Computed values

Al3PAs2 (I-4m2), neutral interstitial Al, simulation box of 30 atoms; PBE; calculated largest energy gap near the Fermi level: 1.210 eV; calculated energy of the lowest unoccupied state relative to the highest occupied state: 0.000 eV
InGaSbBi (11-20) (R3m), 9.1 Å thick; WC; ionization potential: 4.37 eV